Zr8Ga4CN3 [P-3m1] by DFT-r2SCAN → absorptive part of the interband relative permittivity at 3 eV 13, absorptive part of the interband relative permittivity at 5 eV 7.3
triclinic C8H12BClN4Se2Zn [P-1] by r2SCAN+rVV10 → mean atoms-in-molecules (AIM) charge on Zn 0.95 e, mean atoms-in-molecules (AIM) charge on B 2.07 e, mean atoms-in-molecules (AIM) charge on C 0.49 e, mean atoms-in-molecules (AIM) charge on N -1.41 e, mean atoms-in-molecules (AIM) charge on H -0.02 e, mean atoms-in-molecules (AIM) charge on Se -0.16 e
Mg2ZnAs2 [Ibam] by r2SCAN shifted to the HSE06 gap → refractive index in the long-wavelength limit 3.47, high-frequency dielectric constant 12.0, real part of the complex refractive index at 589 nm 4.08, static electronic birefringence 0.120, birefringence value (Δn) at λ = 589 nm 0.196, direct absorption edge (α = 1 μm⁻¹) 0.76 eV
orthorhombic Y2Pt2Si3 [Cmcm] by DFT-r2SCAN → unscreened Drude ħω_p 2.63 eV, minimum unscreened plasma energy over polarizations 1.97 eV, lowest volume plasmon energy Ep 17.29 eV, solar absorptance of an opaque sample 50 %, visible light transmittance of a 10 nm film 25 %, width of the energy range where the principal components of Re ε differ in sign 0.00 eV
rhombohedral Pd3AuBi2Sb6 [R-3] by DFT-r2SCAN → avg. Im ε_inter for λ from 800 to 2500 nm 44
tetragonal RbCaH2F [P4/mmm] by DFT-HSE06 → theoretical lowest direct bandgap 4.24 eV, theoretical band gap including spin-orbit coupling 4.24 eV
orthorhombic Y2NiRuAl [Imm2] by DFT-r2SCAN → density of states at the Fermi level 0.59 per eV per atom
tetragonal Ti4GaSi7 [I-4m2] by DFT-r2SCAN → Si–Si nearest-neighbor distance 2.39 Å, nearest-neighbour Ga–Si distance 2.52 Å, nearest-neighbour Ti–Si distance 2.57 Å
orthorhombic La6In5Sn [Cmmm] by DFT-r2SCAN → ε1 at 633 nm -6.8, optical dielectric constant (imaginary part, 633 nm) 20
monoclinic Li2ZnSiSe4 [Pc] by DFT-r2SCAN → effective electron mass along c* 0.58 m0, electron effective mass along [100] 0.77 m0, conduction-band effective mass along b 2.2 m0
hexagonal TiPtP [P-62m] by DFT-r2SCAN → CIE 1976 lightness 77, a* value 2, yellowness (b*) 4, C* 4
trigonal LiAcIr2Ga2 [P-3m1] by DFT-r2SCAN → reflectivity for light of wavelength 450 nm 60 %, reflectivity for light of wavelength 550 nm 63 %, reflectivity for light of wavelength 633 nm 66 %, reflectivity for light of wavelength 650 nm 66 %
monoclinic MnPt8Cu2 [C2/m] by DFT-r2SCAN → mean atoms-in-molecules (AIM) charge on Mn 1.12 e, mean atoms-in-molecules (AIM) charge on Pt -0.25 e, mean atoms-in-molecules (AIM) charge on Cu 0.43 e
hexagonal Mg4RuPtGe2 [P-6m2], 99Ru nuclear gamma resonance (NGR) spectrum by DFT-r2SCAN → isomer shift (IS) at the Ru site relative to Ru metal -0.33 mm/s, Ru quadrupole coupling constant -0.63 mm/s, principal component of the electric field gradient at the ruthenium site -8.15 ×10²¹ V/m², EFG asymmetry (Ru) 0.00
tetragonal Ni2RuZnC [P4/mmm] by DFT-r2SCAN → absorptive part of the interband relative permittivity at 3 eV 8.0, absorptive part of the interband relative permittivity at 5 eV 9.3
hexagonal ZrRh2 [P6_3/mmc] by DFT-r2SCAN → density of states at the Fermi level 0.52 per eV per atom